Q: What does HSE06-D3(BJ)//r2SCAN+rVV10 with a CCSD(T) cluster correction give for the etch step (*O)SiF3 + HF(g) + NH3(g) → *OH + NH3(g) + SiF4(g) (HF breaking the last Si-O back bond, with NH3 as the proton's relay; once the site has reacted with 2 HF) on amorphous SiO2 with 4.1 F per nm² (at the Si that starts bonded to F at 1.56, F at 1.57, F at 1.57 and O at 1.60 Å, whose 1.60 Å bond breaks, 1.45 nm² cell) (remark: r2SCAN+rVV10 missed its lab check on barriers; a barrierless path may exist; a higher saddle may lie on the way; a proton is already shared or passed in the adsorbed state; one patch of a glass that a learned potential made; one site of one small amorphous model; the saddle covers only a later part of the step; the surface is metastable, as it has a lower form)?
A: The energy barrier from the adsorbed reactants to the transition state is 0.70 eV and the effective activation energy Ea,eff (largest rise from any state to any subsequent state, desorption included) is 1.21 eV.